{"compound": "Sr-Au-Zn compound SrAuZn₃", "space_group": "#107", "method": "r2SCAN meta-GGA", "interband contribution to ε_2 at 0.5 eV": 58, "interband contribution to ε_2 at 0.75 eV": 36, "interband contribution to ε_2 at 1 eV": 41, "interband contribution to ε_2 at 1.25 eV": 38, "interband contribution to ε_2 at 1.5 eV": 24, "interband contribution to ε_2 at 2 eV": 13}
{"compound": "K2MnSe3", "space_group": "C2/c", "method": "HSE06 hybrid DFT", "calculated bandgap [eV]": 0.0}